Relaxed structures from a DFT study of interstitial O near the interface of SiO2 on Si0.75Ge0.25(001) strained to Si

They can include metastable forms and reference structures, such as a clean host or a free molecule. Learned potentials proposed many of the starting structures, and made any amorphous part.

A periodic cell (Ge20H6O70Si113, charge -2), relaxed in r2SCAN:
209
Lattice="10.8886 0 0 0 10.8886 0 0.5327 0.1803 30.2467" pbc="T T T"
O 8.367 2.757 0.247
O 2.872 8.254 0.159
Si 4.482 4.166 0.565
Si 1.705 7.16 0.565
Si 3.998 9.381 0.599
Si 1.318 1.303 0.656
Si 7.305 1.591 0.727
Si 7.499 7.423 0.744
Si 9.203 9.146 0.711
Si 9.469 3.84 0.818
Si 2.868 5.455 1.794
Si 2.863 0.087 1.947
Si 5.625 8.248 1.925
Si 5.727 2.809 2.015
Si 8.34 5.566 1.969
Si 0.139 8.242 1.955
Si 0.087 2.645 2.133
Si 8.344 10.887 2.075
Si 4.235 6.815 3.23
Si 4.25 1.452 3.295
Si 1.541 4.111 3.273
Si 1.505 9.6 3.325
Si 7.02 4.185 3.386
Si 9.732 6.847 3.36
Si 6.894 9.594 3.387
Si 9.655 1.325 3.494
Si 2.895 8.207 4.632
Si 2.9 2.8 4.683
Ge 0.169 5.438 4.732
Ge 5.547 5.479 4.727
Si 8.323 8.224 4.697
Ge 5.532 0.059 4.763
Si 8.338 2.79 4.762
Ge 0.149 10.858 4.825
Ge 1.539 1.436 6.133
Si 4.201 4.116 6.143
Ge 1.551 6.869 6.109
Ge 6.959 6.874 6.128
Si 4.173 9.537 6.12
Ge 6.947 1.446 6.159
Si 9.683 4.095 6.163
Si 9.627 9.517 6.179
Si 0.135 2.755 7.547
Si 5.553 2.787 7.536
Si 2.872 5.477 7.53
Si 8.31 5.459 7.507
Si 5.55 8.223 7.515
Si 11.011 8.181 7.518
Si 2.853 10.903 7.516
Si 8.297 10.916 7.536
Si 4.184 1.411 8.863
Si 9.638 1.4 8.91
Si 1.511 4.101 8.888
Si 6.948 4.114 8.89
Si 9.65 6.822 8.873
Si 4.204 6.861 8.901
Si 1.478 9.544 8.877
Si 6.914 9.564 8.886
Si 8.284 8.185 10.216
Si 2.87 2.761 10.266
Si 8.287 2.769 10.288
Ge 10.99 5.426 10.269
Ge 5.561 5.461 10.288
Si 2.84 8.224 10.27
Ge 5.514 10.933 10.265
Ge 10.984 10.88 10.292
Si 9.575 9.497 11.647
Ge 1.511 1.397 11.682
Ge 6.874 1.438 11.705
Si 4.2 4.088 11.694
Si 9.635 4.088 11.705
Ge 1.494 6.819 11.674
Ge 6.958 6.858 11.698
Si 4.146 9.594 11.682
Si 10.906 8.122 13.013
Si 5.528 8.26 13.001
Si 8.196 10.84 12.995
Si 11.001 2.732 13.056
Si 2.881 5.446 13.069
Si 8.306 5.449 13.103
Si 2.829 10.924 13.139
Si 5.507 2.796 13.168
Si 9.565 1.306 14.273
Si 1.377 9.458 14.322
Si 1.512 4.074 14.413
Si 4.232 6.905 14.366
Si 6.845 9.549 14.443
Si 6.942 4.15 14.511
Si 9.61 6.821 14.509
Si 4.148 1.434 14.575
Si 10.849 10.764 15.614
Si 8.32 2.66 15.731
Si 2.757 8.169 15.691
Ge 11.04 5.415 15.829
Ge 5.728 5.757 15.836
Si 8.222 8.227 15.822
Ge 5.533 10.927 15.931
Si 2.965 2.982 15.956
O 1.017 0.905 16.329
Si 10.027 3.622 17.008
Si 4.156 4.619 17.066
Si 1.759 6.594 17.125
Si 3.909 9.599 17.101
Si 9.364 9.763 17.123
Si 7.237 1.18 17.204
Si 0.756 2.005 17.498
O 2.262 2.639 17.457
Ge 6.893 7.17 17.515
O 2.98 5.626 17.632
O 8.315 10.917 17.662
H 2.97 10.526 17.79
O 4.975 3.988 18.309
H 9.566 4.01 18.351
O 1.049 7.237 18.434
O 9.936 8.964 18.43
O 6.736 2.022 18.505
Si 5.268 8.532 18.63
O 11.144 1.206 18.801
O 9.542 6.402 19.149
Si 6.216 3.415 19.169
O 7.457 4.476 19.212
Si 10.573 7.668 19.193
Si 7.963 6.022 19.411
O 5.826 9.833 19.455
O 4.698 7.462 19.734
Si 10.837 1.157 20.405
O 5.625 3.162 20.62
O 9.254 1.017 20.719
O 10.96 8.102 20.686
O 0.573 2.517 20.978
O 7.739 6.391 20.972
Si 5.596 10.331 21.004
O 0.682 10.701 20.955
O 4.694 0.768 21.093
Si 4.481 7.583 21.358
O 3.137 2.774 21.544
Si 4.668 2.304 21.617
O 7.048 10.615 21.577
O 2.981 7.075 21.662
O 4.764 9.136 21.734
Si 10.936 9.393 21.686
O 1.497 4.798 21.809
Si 8.544 0.186 21.974
Si 1.633 3.172 22.025
O 9.399 9.684 22.059
O 5.513 6.669 22.176
Si 7.015 6.13 22.428
Si 2.327 5.926 22.62
O 7.017 4.566 22.813
O 0.919 9.076 22.996
O 5.332 2.497 23.063
O 8.575 1.044 23.273
O 3.537 5.155 23.342
O 1.379 2.665 23.511
O 7.699 6.997 23.604
O 1.42 6.63 23.744
Si 6.341 3.498 23.874
H 0.539 2.415 23.973
Si 0.727 8.011 24.205
O 10.059 7.727 24.396
O 7.384 2.679 24.718
O 5.439 4.388 24.891
Si 4.014 5.127 24.885
Si 8.629 7.233 24.923
Si 8.367 1.344 24.973
O 10.039 1.828 25.015
O 7.371 10.79 25.078
O 4.212 6.65 25.402
O 1.372 8.577 25.554
O 2.866 4.373 25.693
O 8.785 5.827 25.708
O 8.059 8.361 25.927
O 5.565 8.875 25.856
Si 7.019 9.614 26.091
H 2.813 10.586 26.081
O 0.832 2.779 26.494
Si 4.693 7.693 26.537
O 8.522 1.449 26.657
Si 10.08 2.16 26.671
Si 2.218 9.386 26.676
Si 2.092 3.61 26.887
O 9.542 3.688 27.196
Si 9.094 5.2 27.174
O 3.388 8.382 27.216
O 3.227 2.653 27.57
O 5.446 4.162 27.642
O 5.524 6.843 27.663
O 6.957 10.107 27.656
O 10.621 1.128 27.937
O 10.296 6.114 27.856
O 1.248 9.795 27.905
O 5.466 1.467 27.957
O 1.783 4.809 27.964
O 7.745 5.427 28.073
Si 4.676 2.848 28.204
Si 6.156 5.481 28.269
Si 6.265 0.254 28.658
Si 11.131 10.759 28.737
Si 0.649 5.603 28.757
O 9.981 9.778 29.399
O 1.406 6.842 29.503
O 5.18 10.271 29.542
H 7.747 7.357 29.562
O 7.302 0.925 29.708
O 4.515 3.15 29.812
H 2.402 2.434 29.933
O 10.928 4.622 29.896
O 5.838 5.432 29.891
O 1.007 0.336 30.117

A periodic cell (Ge20H6O70Si113, charge -2), relaxed in r2SCAN:
209
Lattice="10.8886 0 0 0 10.8886 0 0.5327 0.1803 30.2467" pbc="T T T"
O 2.84 8.222 0.143
O 8.327 2.738 0.368
Si 4.444 4.106 0.547
Si 1.668 7.1 0.467
Si 3.952 9.345 0.606
Si 1.262 1.279 0.657
Si 7.462 7.376 0.723
Si 9.155 9.117 0.678
Si 7.269 1.571 0.794
Si 9.424 3.857 0.852
Si 2.836 5.425 1.756
Si 2.818 0.06 1.941
Si 0.1 8.181 1.887
Si 5.595 8.215 1.911
Si 5.667 2.774 2.039
Si 8.271 5.543 2.006
Si 0.058 2.64 2.132
Si 8.322 10.84 2.086
Si 4.199 6.782 3.209
Si 4.204 1.412 3.306
Si 1.525 4.091 3.262
Si 9.701 6.825 3.347
Si 1.459 9.546 3.287
Si 6.959 4.159 3.404
Si 6.868 9.554 3.386
Si 9.634 1.3 3.485
Si 2.867 8.182 4.611
Si 2.872 2.78 4.685
Ge 0.15 5.421 4.716
Ge 5.503 5.464 4.734
Si 8.307 8.2 4.697
Ge 5.51 0.028 4.76
Si 8.311 2.766 4.752
Ge 0.128 10.825 4.805
Ge 1.516 1.405 6.123
Si 4.174 4.094 6.149
Si 9.666 4.075 6.148
Ge 1.532 6.848 6.1
Ge 6.939 6.851 6.123
Si 4.151 9.509 6.11
Ge 6.929 1.421 6.152
Si 9.61 9.499 6.175
Si 11.009 2.737 7.536
Si 5.545 2.771 7.53
Si 8.302 5.442 7.499
Si 2.854 5.464 7.53
Si 5.539 8.207 7.509
Si 11.003 8.168 7.511
Si 2.844 10.887 7.509
Si 8.287 10.903 7.533
Si 4.181 1.396 8.857
Si 9.63 1.388 8.905
Si 1.5 4.085 8.883
Si 6.945 4.098 8.884
Si 4.196 6.847 8.896
Si 9.645 6.808 8.865
Si 1.474 9.53 8.871
Si 6.909 9.551 8.882
Si 8.289 8.179 10.211
Si 2.874 2.755 10.259
Si 8.29 2.762 10.286
Ge 10.991 5.421 10.265
Ge 5.566 5.454 10.279
Si 2.842 8.217 10.267
Ge 5.518 10.927 10.263
Ge 10.988 10.875 10.284
Si 9.588 9.491 11.643
Ge 1.523 1.389 11.673
Ge 6.882 1.433 11.704
Si 4.208 4.086 11.688
Si 9.642 4.083 11.701
Ge 1.5 6.813 11.672
Ge 6.965 6.851 11.691
Si 4.154 9.587 11.678
Si 11.025 2.736 13.045
Si 10.928 8.128 13.017
Si 5.545 8.258 12.995
Si 8.219 10.842 12.992
Si 2.899 5.45 13.067
Si 8.321 5.45 13.097
Si 2.846 10.924 13.134
Si 5.521 2.801 13.164
Si 9.602 1.307 14.264
Si 1.408 9.461 14.332
Si 1.535 4.075 14.408
Si 4.254 6.911 14.371
Si 6.868 9.548 14.434
Si 6.96 4.156 14.507
Si 9.629 6.821 14.504
Si 4.165 1.439 14.569
Si 10.877 10.768 15.617
Si 8.36 2.672 15.707
Si 2.801 8.187 15.713
Ge 11.073 5.428 15.822
Ge 5.752 5.767 15.843
Si 8.241 8.226 15.817
Ge 5.567 10.941 15.913
Si 2.99 2.987 15.955
O 1.029 0.881 16.391
Si 10.057 3.638 16.995
Si 4.186 4.622 17.069
Si 1.796 6.6 17.125
Si 3.958 9.635 17.118
Si 9.39 9.761 17.107
Si 7.284 1.188 17.168
Si 0.779 2.026 17.515
O 2.287 2.651 17.458
Ge 6.914 7.195 17.522
O 3.008 5.625 17.643
O 8.353 10.925 17.653
H 3.016 10.57 17.793
O 5.01 3.993 18.316
H 9.601 4.029 18.339
O 1.083 7.241 18.435
O 9.975 8.983 18.425
O 6.795 2.041 18.466
Si 5.331 8.592 18.653
O 11.176 1.292 18.864
Si 6.292 3.438 19.124
O 7.522 4.506 19.16
O 9.575 6.435 19.176
Si 10.615 7.692 19.191
Si 7.994 6.054 19.413
O 5.955 9.86 19.503
O 4.72 7.549 19.761
Si 10.881 1.238 20.463
O 5.774 3.171 20.602
O 11.03 8.143 20.676
O 9.293 1.139 20.813
O 4.688 0.822 21.02
O 7.742 6.387 20.977
Si 5.635 10.411 21.014
O 0.685 10.76 21.007
O 0.605 2.59 21.063
O 3.204 2.921 21.284
Si 4.517 7.67 21.383
Si 4.696 2.372 21.506
O 3.013 7.187 21.701
Si 10.942 9.417 21.683
O 7.034 10.825 21.679
O 1.541 4.906 21.794
O 4.829 9.22 21.768
Si 1.768 3.293 21.946
O 9.364 9.68 21.944
Si 8.589 0.214 21.978
O 5.53 6.735 22.191
Si 7.03 6.191 22.451
Si 2.354 6.03 22.641
O 6.969 4.624 22.853
O 5.233 2.573 23.002
O 0.845 9.129 23.042
O 8.773 0.913 23.4
O 1.775 2.713 23.439
O 3.535 5.227 23.378
O 7.726 7.072 23.592
Si 6.229 3.557 23.844
O 1.435 6.703 23.759
H 1.144 2.883 24.151
Si 0.706 8.053 24.26
O 10.066 7.702 24.466
O 7.252 2.629 24.624
Si 8.086 1.27 24.844
O 5.36 4.361 24.93
Si 3.954 5.142 24.94
Si 8.591 7.308 24.983
O 7.008 10.971 25.182
O 4.178 6.643 25.485
O 1.397 8.637 25.575
O 2.782 4.39 25.722
O 8.079 8.652 25.745
O 9.571 3.857 25.836
O 8.517 6.064 25.926
O 9.201 1.382 25.969
O 5.508 8.86 25.987
Si 6.91 9.669 26.14
H 2.899 10.558 26.203
O 0.84 2.665 26.311
Si 4.662 7.645 26.657
Si 10.107 2.515 26.843
Si 2.22 9.382 26.759
Si 2.062 3.516 26.879
Si 9.137 4.898 27.057
O 3.345 8.327 27.318
O 3.199 2.521 27.487
O 5.293 4.149 27.617
O 10.328 5.953 27.718
O 5.554 6.791 27.716
O 6.997 10.192 27.685
O 1.217 9.83 27.939
O 10.56 1.174 27.974
O 5.47 1.462 27.962
O 7.718 5.12 28.007
O 9.635 3.516 28.075
O 1.696 4.541 28.077
Si 4.607 2.807 28.194
Si 6.18 5.371 28.248
Si 6.219 0.252 28.721
Si 0.594 5.52 28.735
Si 11.063 10.795 28.745
O 1.474 6.79 29.342
O 9.91 9.783 29.374
H 7.725 7.251 29.546
O 5.135 10.234 29.536
O 7.251 0.93 29.757
O 4.433 3.097 29.799
H 2.332 2.376 29.897
O 5.85 5.327 29.878
O 10.922 4.841 30.099
O 0.924 0.303 30.164

A periodic cell (Ge20H6O70Si113, charge -1, net moment 1 μB), relaxed in r2SCAN:
209
Lattice="10.8886 0 0 0 10.8886 0 0.5327 0.1803 30.2467" pbc="T T T"
O 2.805 8.194 0.15
O 8.35 2.691 0.276
Si 1.639 7.084 0.536
Si 4.406 4.119 0.59
Si 3.931 9.306 0.624
Si 1.266 1.225 0.699
Si 7.44 7.329 0.742
Si 9.13 9.051 0.742
Si 7.256 1.56 0.753
Si 9.453 3.784 0.828
Si 2.813 5.415 1.809
Si 5.579 8.181 1.925
Si 2.827 0.023 1.972
Si 5.673 2.765 2.026
Si 8.31 5.5 1.977
Si 0.091 8.167 1.952
Si 8.291 10.826 2.072
Si 0.057 2.597 2.158
Si 4.192 6.766 3.241
Si 4.218 1.397 3.311
Si 1.513 4.062 3.292
Si 1.46 9.532 3.329
Si 6.983 4.134 3.391
Si 9.697 6.785 3.372
Si 6.853 9.533 3.389
Si 9.615 1.264 3.494
Si 2.867 8.164 4.643
Si 2.88 2.756 4.696
Ge 0.146 5.393 4.745
Ge 5.523 5.44 4.732
Si 8.298 8.177 4.701
Si 8.31 2.742 4.762
Ge 0.119 10.81 4.826
Ge 5.511 10.9 4.772
Ge 1.516 1.391 6.134
Ge 1.532 6.826 6.12
Ge 6.938 6.834 6.133
Si 4.152 9.497 6.127
Ge 6.93 1.401 6.163
Si 9.66 4.05 6.165
Si 4.186 4.075 6.151
Si 9.606 9.473 6.183
Si 11.014 2.722 7.548
Si 5.55 2.755 7.539
Si 2.866 5.446 7.536
Si 8.303 5.427 7.508
Si 5.542 8.194 7.519
Si 11.003 8.151 7.523
Si 2.844 10.874 7.52
Si 8.291 10.885 7.54
Si 4.183 1.384 8.863
Si 9.636 1.372 8.912
Si 1.509 4.071 8.888
Si 6.948 4.086 8.892
Si 4.202 6.834 8.904
Si 9.648 6.792 8.873
Si 1.476 9.517 8.88
Si 6.912 9.537 8.889
Si 8.295 8.168 10.215
Si 2.882 2.745 10.265
Si 8.299 2.753 10.289
Ge 5.573 5.445 10.287
Ge 11.001 5.41 10.268
Si 2.849 8.207 10.273
Ge 5.523 10.917 10.266
Ge 10.996 10.865 10.292
Si 9.594 9.481 11.644
Ge 1.532 1.382 11.678
Ge 6.886 1.428 11.702
Si 4.215 4.079 11.692
Si 9.652 4.075 11.705
Ge 1.509 6.802 11.674
Ge 6.974 6.843 11.696
Si 4.162 9.579 11.682
Si 11.04 2.734 13.049
Si 10.936 8.118 13.012
Si 5.556 8.253 12.998
Si 8.225 10.839 12.984
Si 2.908 5.444 13.071
Si 8.334 5.447 13.099
Si 2.858 10.92 13.138
Si 5.532 2.799 13.165
Si 9.607 1.305 14.25
Si 1.417 9.45 14.323
Si 1.551 4.073 14.419
Si 4.264 6.904 14.372
Si 6.879 9.551 14.429
Si 6.972 4.156 14.508
Si 9.644 6.817 14.506
Si 4.177 1.441 14.569
Si 10.893 10.772 15.595
Si 8.378 2.673 15.699
Si 2.808 8.18 15.707
Ge 11.089 5.431 15.83
Ge 5.764 5.767 15.848
Si 8.268 8.244 15.806
Ge 5.58 10.945 15.91
Si 3.011 2.987 15.966
O 1.058 0.905 16.327
Si 10.074 3.635 16.994
Si 4.204 4.625 17.089
Si 1.813 6.603 17.134
Si 3.955 9.644 17.099
Si 9.414 9.78 17.102
Si 7.302 1.196 17.157
Si 0.795 2.016 17.481
O 2.304 2.639 17.467
Ge 6.929 7.226 17.501
O 3.024 5.628 17.658
O 8.366 10.932 17.652
H 3.015 10.576 17.78
O 5.029 4.009 18.347
H 9.629 4.013 18.346
O 1.111 7.258 18.446
O 10.001 9.005 18.422
O 6.828 2.066 18.453
Si 5.346 8.627 18.628
O 11.169 1.224 18.797
Si 6.345 3.467 19.108
O 7.563 4.545 19.128
O 9.597 6.464 19.181
Si 10.64 7.717 19.187
Si 8.011 6.099 19.382
O 5.945 9.927 19.454
O 4.772 7.597 19.772
Si 10.93 1.268 20.403
O 5.894 3.203 20.613
O 11.044 8.18 20.677
O 9.353 1.235 20.821
O 0.725 2.64 20.874
O 7.727 6.444 20.945
O 4.687 0.9 20.994
Si 5.645 10.496 20.956
O 0.711 10.803 21.009
O 3.299 3.072 21.207
Si 4.555 7.763 21.381
Si 4.752 2.449 21.47
O 1.595 5.013 21.648
O 7.051 10.932 21.591
O 3.044 7.306 21.709
Si 10.938 9.466 21.661
Si 1.819 3.397 21.79
O 4.867 9.314 21.752
Si 8.599 0.288 21.926
O 9.358 9.746 21.899
O 5.548 6.841 22.238
Si 7.049 6.275 22.427
Si 2.359 6.111 22.565
O 6.971 4.718 22.855
O 5.25 2.639 22.993
O 0.783 9.175 23.055
O 1.593 2.815 23.27
O 3.51 5.28 23.34
O 8.714 0.941 23.384
O 7.796 7.139 23.557
O 1.406 6.731 23.69
Si 6.231 3.643 23.823
H 1.931 3.268 24.051
Si 0.713 8.076 24.247
O 7.295 2.763 24.622
O 10.106 7.689 24.599
Si 8.033 1.348 24.796
O 5.34 4.426 24.916
Si 3.903 5.144 24.901
Si 8.561 7.482 24.967
O 6.887 0.254 25.206
O 2.723 4.214 25.528
O 1.474 8.653 25.532
O 9.513 4.541 25.587
O 4.026 6.6 25.574
O 8.091 8.922 25.56
O 9.216 1.47 25.879
O 5.518 8.81 25.898
O 8.291 6.407 26.099
Si 6.83 9.767 26.073
H 2.875 10.639 26.205
O 0.741 2.627 26.365
Si 4.635 7.656 26.645
Si 2.236 9.428 26.729
Si 1.978 3.552 26.817
Si 10.152 2.224 26.975
Si 8.989 5.131 27.044
O 3.375 8.42 27.326
O 3.063 2.598 27.553
O 9.483 3.518 27.632
O 5.178 4.172 27.629
O 6.883 10.229 27.635
O 5.514 6.813 27.719
O 1.592 4.756 27.81
O 10.14 6.029 27.894
O 1.184 9.841 27.888
O 5.326 1.472 27.997
O 7.617 5.083 28.014
O 10.438 1.07 28.103
Si 4.497 2.837 28.239
Si 6.081 5.383 28.266
Si 6.131 0.266 28.719
Si 0.526 5.546 28.734
Si 11.059 10.671 28.831
O 1.377 6.758 29.441
O 9.919 9.661 29.411
H 7.713 7.244 29.555
O 5.1 10.216 29.554
O 7.214 0.951 29.698
O 4.348 3.134 29.835
H 2.294 2.295 29.895
O 10.96 4.55 29.929
O 5.783 5.342 29.889
O 0.925 0.237 30.197

A periodic cell (Ge20H6O70Si113), relaxed in r2SCAN:
209
Lattice="10.8886 0 0 0 10.8886 0 0.5327 0.1803 30.2467" pbc="T T T"
O 2.818 8.188 0.153
O 8.36 2.695 0.267
Si 1.652 7.099 0.589
Si 3.95 9.3 0.632
Si 1.278 1.227 0.713
Si 4.362 4.127 0.655
Si 7.262 1.566 0.765
Si 7.448 7.343 0.774
Si 9.133 9.063 0.768
Si 9.473 3.761 0.864
Si 2.79 5.418 1.868
Si 2.843 0.022 1.973
Si 5.678 2.771 2.038
Si 8.332 5.502 1.981
Si 0.096 8.187 1.978
Si 5.581 8.181 1.951
Si 8.288 10.835 2.092
Si 0.069 2.578 2.19
Si 4.224 1.399 3.322
Si 1.499 4.058 3.334
Si 4.198 6.768 3.27
Si 1.475 9.543 3.345
Si 6.997 4.137 3.398
Si 9.704 6.79 3.388
Si 6.851 9.539 3.409
Si 9.614 1.257 3.52
Si 2.885 2.752 4.713
Ge 5.535 5.438 4.745
Si 2.87 8.166 4.661
Si 8.3 8.18 4.712
Si 8.312 2.743 4.777
Ge 0.138 5.397 4.773
Ge 0.128 10.809 4.843
Ge 5.511 10.904 4.788
Ge 1.521 1.391 6.149
Ge 1.535 6.828 6.133
Ge 6.943 6.836 6.144
Si 4.154 9.499 6.141
Ge 6.932 1.403 6.176
Si 9.656 4.049 6.183
Si 4.194 4.073 6.159
Si 9.611 9.47 6.193
Si 5.551 2.754 7.55
Si 2.871 5.444 7.541
Si 8.301 5.428 7.52
Si 11.005 8.149 7.533
Si 5.544 8.193 7.525
Si 2.845 10.872 7.532
Si 8.295 10.883 7.546
Si 11.016 2.721 7.557
Si 4.184 1.382 8.87
Si 9.638 1.369 8.917
Si 1.512 4.069 8.892
Si 6.948 4.086 8.899
Si 4.204 6.832 8.908
Si 9.649 6.79 8.88
Si 1.477 9.515 8.886
Si 6.915 9.535 8.892
Si 8.295 8.165 10.217
Si 2.882 2.742 10.268
Si 8.301 2.751 10.288
Ge 5.572 5.443 10.289
Ge 11.002 5.405 10.268
Si 2.85 8.203 10.273
Ge 5.525 10.914 10.266
Ge 10.996 10.862 10.295
Si 9.593 9.478 11.643
Ge 1.53 1.379 11.678
Ge 6.889 1.426 11.697
Si 4.215 4.076 11.691
Si 9.654 4.07 11.703
Ge 1.508 6.797 11.669
Ge 6.975 6.838 11.694
Si 4.162 9.575 11.678
Si 11.038 2.728 13.048
Si 10.933 8.109 13.004
Si 5.556 8.248 12.99
Si 8.226 10.84 12.978
Si 2.904 5.438 13.063
Si 8.334 5.441 13.094
Si 2.857 10.914 13.131
Si 5.536 2.794 13.157
Si 9.605 1.303 14.252
Si 1.411 9.443 14.307
Si 1.548 4.068 14.411
Si 4.259 6.899 14.355
Si 6.878 9.551 14.414
Si 6.976 4.147 14.501
Si 9.645 6.808 14.499
Si 4.18 1.436 14.554
Si 10.894 10.764 15.586
Si 8.377 2.668 15.706
Si 2.801 8.173 15.686
Ge 11.086 5.421 15.826
Ge 5.756 5.757 15.821
Si 8.271 8.248 15.784
Si 3.017 2.982 15.945
Ge 5.58 10.94 15.894
O 1.073 0.887 16.313
Si 10.085 3.618 16.994
Si 4.2 4.619 17.067
Si 1.815 6.596 17.117
Si 3.943 9.644 17.069
Si 9.415 9.775 17.093
Si 7.296 1.18 17.152
Ge 6.911 7.226 17.449
Si 0.814 2.002 17.462
O 2.32 2.626 17.45
O 3.025 5.623 17.645
O 8.366 10.923 17.651
H 3.012 10.57 17.77
O 5.015 3.99 18.328
H 9.67 3.982 18.36
O 1.119 7.256 18.433
O 10.001 9.002 18.419
O 6.805 2.033 18.457
Si 5.325 8.615 18.586
O 11.213 1.208 18.79
O 7.565 4.525 19.049
Si 6.339 3.456 19.073
O 9.596 6.445 19.126
Si 10.637 7.699 19.156
Si 8.004 6.083 19.277
O 5.931 9.907 19.424
O 4.724 7.596 19.734
Si 10.959 1.228 20.385
O 5.909 3.238 20.599
O 11.026 8.133 20.666
O 9.373 1.188 20.781
O 7.684 6.434 20.836
O 0.746 2.586 20.909
Si 5.645 10.477 20.92
O 4.729 0.91 20.99
O 0.726 10.756 20.995
O 3.329 3.054 21.268
Si 4.521 7.764 21.337
Si 4.802 2.454 21.47
Si 10.945 9.423 21.638
O 7.065 10.868 21.557
O 1.604 4.978 21.653
O 3.019 7.298 21.707
O 4.84 9.311 21.721
Si 1.834 3.362 21.808
Si 8.606 0.252 21.877
O 9.373 9.715 21.913
O 5.523 6.835 22.186
Si 7.034 6.301 22.313
Si 2.365 6.084 22.555
O 7.015 4.78 22.861
O 5.344 2.643 22.986
O 0.782 9.126 23.043
O 8.697 0.937 23.326
O 1.583 2.821 23.307
O 3.535 5.278 23.333
O 7.827 7.253 23.361
O 1.406 6.679 23.7
Si 6.293 3.677 23.809
H 2.021 3.247 24.052
Si 0.72 8.034 24.23
O 7.402 2.827 24.603
O 10.103 7.633 24.598
Si 8.052 1.363 24.735
Si 8.526 7.618 24.765
O 5.38 4.424 24.914
Si 3.949 5.155 24.885
O 6.873 0.325 25.194
O 2.767 4.237 25.536
O 1.442 8.61 25.537
O 8.074 8.999 25.459
O 4.075 6.612 25.557
O 9.286 1.433 25.784
O 8.681 5.249 25.778
O 8.033 6.569 25.946
O 5.531 8.838 25.895
Si 6.816 9.83 26.047
H 2.818 10.632 26.162
O 0.743 2.701 26.362
Si 4.645 7.679 26.634
Si 2.213 9.413 26.711
Si 2.02 3.586 26.82
Si 10.196 2.14 26.91
O 3.374 8.429 27.3
Si 8.954 4.973 27.393
O 9.399 3.426 27.489
O 3.084 2.627 27.563
O 6.907 10.266 27.608
O 5.232 4.181 27.672
O 5.506 6.848 27.735
O 1.613 4.798 27.798
O 1.175 9.81 27.885
O 5.33 1.48 28.025
O 10.132 5.946 27.966
O 10.464 1.042 28.062
O 7.598 5.204 28.22
Si 4.515 2.849 28.274
Si 6.012 5.44 28.361
Si 6.149 0.268 28.73
Si 0.578 5.524 28.8
Si 11.071 10.648 28.841
O 9.918 9.664 29.423
O 1.373 6.751 29.494
O 5.136 10.19 29.548
H 7.705 7.297 29.583
O 7.24 0.957 29.693
H 2.291 2.31 29.911
O 4.338 3.156 29.857
O 10.979 4.459 29.906
O 5.678 5.411 29.955
O 0.939 0.253 30.18
